Calculated properties

formula  system  theory  mean hafnium-oxygen bond length to the surface before the kick [Å]  mean sulfur-hafnium bond length to the surface before the kick [Å]  mean Hf-S bond length within the group before the kick [Å]  summed Bader atomic charges of the moiety before the momentum kick [e]  net atomic charge from Bader analysis of the Hf atom about to be kicked [e]  mean Bader charge on the bonded Hf neighbors before the kick [e]
(001) face of monoclinic HfO₂, reconstructed while bare and then modified by O-to-S exchange at 8.5 per nm²  recoil ejection of HfS4 from the surface, kick along the outward normal to the group HfS4 as a whole with ligands that it shared with its neighbours, which has 2 Hf-O and 7 S-Hf bonds to the surface and whose Hf lies 1.38 Å below the highest atom, 1.06 nm² cell at 0 K  DFT (r2SCAN)  2.17  2.58  2.50  -2.04  2.27  2.44